| compound | space group | case | theory | result |
|---|---|---|---|---|
| MgPd2Sn | Fm-3m | - | BEEF-vdW | mean density of states in a window of roughly ±0.2 eV centred on E_F 0.367 states/eV per atom; ⟨v_F⟩ 9.392 10⁵ m/s |
| BaIrSiO6 | P312 | -1% uniaxial strain along [11-20] | vdW-DF-C09 | mean density of states in a window of roughly ±0.2 eV centred on E_F 0.664 states/eV per atom; spin polarization near the Fermi level 28.61 %; maximum site-projected spin moment 0.600 μ_B |